DFT results

Sr2CuAu3Ge4 (P-4m2) was studied in DFT (r2SCAN), where its bare intraband plasma frequency ħω_p equals 5.13 eV, its lowest principal unscreened plasma frequency equals 4.37 eV, its first (lowest) plasmon energy equals 13.07 eV, its plasmonic figure of merit −ε′/ε″ at 633 nm equals 0.68, its solar absorptance αs (opaque) equals 38 % and its T_vis of a 10 nm film equals 45 %.
Within r2SCAN+rVV10, RhS4 (P21/c) is found to have a bare intraband plasma frequency ħω_p of 2.44 eV, a lowest principal unscreened plasma frequency of 0.98 eV, a first (lowest) plasmon energy of 1.17 eV, a photon-energy span of the clear window above the plasmon of 0.00 eV, a solar absorptance αs (opaque) of 62 % and a T_vis of a 10 nm film of 44 %.
Within DFT (r2SCAN), GaAgMgSc (F-43m) is found to have a bare intraband plasma frequency ħω_p of 5.27 eV, a first (lowest) plasmon energy of 12.68 eV, a plasmonic figure of merit −ε′/ε″ at 633 nm of 0.09, a solar absorptance αs (opaque) of 42 %, a T_vis of a 10 nm film of 33 % and an absorptive part ε2 of the interband dielectric function averaged from 800 to 2500 nm of 25.
MgCo6P4 (P-6m2) was studied in DFT (r2SCAN), where its bare intraband plasma frequency ħω_p equals 2.33 eV, its solar absorptance αs (opaque) equals 49 %, its T_vis of a 10 nm film equals 25 % and its absorptive part ε2 of the interband dielectric function averaged from 800 to 2500 nm equals 29.
Within DFT (r2SCAN), LaAu4Zn2 (I4/mmm) is found to have a bare intraband plasma frequency ħω_p of 5.27 eV, a lowest principal unscreened plasma frequency of 5.09 eV, a first (lowest) plasmon energy of 11.54 eV, a plasmonic figure of merit −ε′/ε″ at 633 nm of 0.34, a solar absorptance αs (opaque) of 37 % and a T_vis of a 10 nm film of 23 %.
Within DFT (r2SCAN), MoW2V (P4/mmm) is found to have a bare intraband plasma frequency ħω_p of 6.62 eV, a lowest principal unscreened plasma frequency of 6.55 eV, a first (lowest) plasmon energy of 15.49 eV, a plasmonic figure of merit −ε′/ε″ at 633 nm of 0.08, a solar absorptance αs (opaque) of 36 % and a T_vis of a 10 nm film of 19 %.
Within r2SCAN+rVV10, Y2Se (P-3m1) is found to have a bare intraband plasma frequency ħω_p of 1.62 eV, a lowest principal unscreened plasma frequency of 1.43 eV, a first (lowest) plasmon energy of 11.90 eV, a solar absorptance αs (opaque) of 58 %, a T_vis of a 10 nm film of 42 % and a spectral extent of optical hyperbolicity of 0.00 eV.
Ca2Pt3GaGe4 (P-4m2) was studied in DFT (r2SCAN), where its bare intraband plasma frequency ħω_p equals 5.12 eV, its lowest principal unscreened plasma frequency equals 3.92 eV, its first (lowest) plasmon energy equals 14.26 eV, its plasmonic figure of merit −ε′/ε″ at 633 nm equals 0.30, its solar absorptance αs (opaque) equals 39 % and its T_vis of a 10 nm film equals 32 %.
BaPd2In (P63/mmc) was studied in DFT (r2SCAN), where its bare intraband plasma frequency ħω_p equals 4.70 eV, its lowest principal unscreened plasma frequency equals 2.26 eV, its first (lowest) plasmon energy equals 8.78 eV, its plasmonic figure of merit −ε′/ε″ at 633 nm equals 0.42, its solar absorptance αs (opaque) equals 40 % and its T_vis of a 10 nm film equals 48 %.
Within DFT (r2SCAN), HfZrMo4 (F-43m) is found to have a bare intraband plasma frequency ħω_p of 5.10 eV, a first (lowest) plasmon energy of 19.90 eV, a solar absorptance αs (opaque) of 36 %, a T_vis of a 10 nm film of 10 % and an absorptive part ε2 of the interband dielectric function averaged from 800 to 2500 nm of 37.
Within DFT (r2SCAN), AgAu4Bi (F-43m) is found to have a bare intraband plasma frequency ħω_p of 3.65 eV, a first (lowest) plasmon energy of 10.28 eV, a plasmonic figure of merit −ε′/ε″ at 633 nm of 0.13, a solar absorptance αs (opaque) of 37 %, a T_vis of a 10 nm film of 28 % and an absorptive part ε2 of the interband dielectric function averaged from 800 to 2500 nm of 56.
Within DFT (r2SCAN), Zn2RuY (P21/m) is found to have a bare intraband plasma frequency ħω_p of 3.44 eV, a lowest principal unscreened plasma frequency of 2.56 eV, a first (lowest) plasmon energy of 14.15 eV, a plasmonic figure of merit −ε′/ε″ at 633 nm of 0.24, a solar absorptance αs (opaque) of 38 % and a T_vis of a 10 nm film of 25 %.